PBEsol predicts that the band of the C-H stretch of CH2 bonded to two C (mixed with the symmetric C-H stretch of CH2 bonded to two C; one mode per cell) at the reacting site after the step O-H* + Ir(MeCp)(chd) → O-Ir(chd)* + MeCpH (chd = 1,3-cyclohexadiene) on α-cristobalite SiO₂(101) surface with 4.9 single silanol groups per nm² (lateral cell size 1.6 nm²) (remark: the product may have lower forms) has an average length of the bonds undergoing the stretching vibration of 1.107 angstrom.